Computed values

When an inhibitor layer of chlorotrimethylsilane (bound by SiMe3Cl → SiC3H9* + Cl*) on W (110), bare (1.48 nm² supercell, coverage of 0.7 molecules/nm²) is calculated with r2SCAN+rVV10 (remark: its electronic state is in doubt), the mean surface-adsorbate Si-W bond length is 2.71 Å, the mean surface-adsorbate C-W bond length is 2.62 Å, the mean q_B of the largest adsorbed fragment of each molecule is -0.30 e and the change in the cell's dipole moment from the uninhibited surface (positive if its positive end points outward) is 0.59 e Å.